Calculated properties

At the DFT (LDA) level, tetragonal HfO2:Ti (P42/nmc, Ti at 12.5% of cations) (coherent with the (111) plane of the polar phase at -2% biaxial strain, in its own most stable orientation, one SQS supercell (Hf28Ti4O64)) (remark: not checked against measurements; the tetragonal cell is distorted, and is tetragonal only on average) shows a longest cell edge in the pseudocubic setting of 5.118 angstrom.